Calculated properties

rhombohedral CdAl2SiO6 in R3
functional: DFT (r2SCAN)
E_form: -2.65 eV per atom